Simulation summary

Q: What does DFT-LDA give for the Sn<sub>8</sub>AuNi (010) surface (C222, No. 21) (film 22.8 angstroms in thickness)?
A: The surface energy γ is 0.54 J m⁻².

Task: estimate the PET-OMat-S (machine-learned potential) result for the In<sub>2</sub>Na (10-11) surface (P6/mmm, No. 191) (film 8.3 angstroms in thickness).
Answer: surface energy γ 0.29 J m⁻²

Task: estimate the PET-OMat-S+D3(BJ) (machine-learned potential) result for the Al<sub>2</sub>GaInS<sub>6</sub> (010) surface (Cm, No. 8) (film 5.5 angstroms in thickness).
Answer: surface energy γ 0.50 J m⁻²

Q: What does MACE-MPA-0 (machine-learned potential) give for the WC-type tantalum carbide (11-20) surface (film 10.7 angstroms in thickness)?
A: The surface energy γ is 2.32 J m⁻².
When TaC (phase not stated) is measured, the mean surface energy is 1.29 J/m² (1373 K).

Task: estimate the DFT (PBE) result for the SrTe<sub>2</sub> (001) surface (Pa-3, No. 205) (film 4.0 angstroms in thickness).
Answer: surface energy γ 0.26 J m⁻²

Task: estimate the EAM (force field) result for the (0001) surface of D019 WCo3 (P63/mmc) (4.0 Å film).
Answer: surface energy γ 1.79 J m⁻²

Q: What does PET-MAD-S 1.6 (machine-learned potential) give for the Re<sub>2</sub>Y (10-10) surface (P6<sub>3</sub>/mmc, No. 194) (film 14.1 angstroms in thickness)?
A: The surface energy γ is 2.25 J m⁻².

Q: What does DFT (PBE) give for the (100) surface of SnSi2C3 (Imm2) (9.7 Å film)?
A: The surface energy γ is 2.27 J m⁻².

Task: estimate the PBEsol+D3(BJ) result for the (110) surface of rock-salt SrSe (Fm-3m) (13.2 Å film).
Answer: surface energy γ 1.07 J m⁻²

Q: What does r2SCAN meta-GGA give for a (110)-oriented surface of NaCl (sodium chloride) (film 6.0 angstroms in thickness) (remark: doubtful: it includes the strain energy of another functional's geometry)?
A: The surface energy γ is 0.41 J m⁻².
In the lab, NaCl (Fm-3m) shows a surface energy of 0.3 J/m² (experimental).

Q: What does PW91 give for the (001) surface of Al2Cu (Immm) (4.1 Å film) (remark: doubtful: it includes the strain energy of another functional's geometry)?
A: The surface energy γ is 0.95 J m⁻².

Task: estimate the RPBE+D3 result for the rock-salt magnesium sulfide (001) surface (Fm-3m, No. 225) (film 7.8 angstroms in thickness).
Answer: surface energy γ 0.68 J m⁻²